Computed values

Ge9SnSi2 (Cm), +4.5% uniaxial strain along [010] by optB88-vdW => volume 25.2 Å³ per atom
monoclinic KLiMoO₄ (#8) by DFT (PBE) => volume 17.5 Å³ per atom